{"formula": "Al2TiO5", "sg": "Pnma", "case": "temperature: 300", "xc": "HSE06", "lattice thermal conductivity along the c axis at room temperature (BTE, HSE06) [W m-1 K-1]": 7.56, "experimental value": "Al2TiO5 (orthorhombic, Cmcm): thermal conductivity 2 W/(m K) (ceramic, 293 K)"}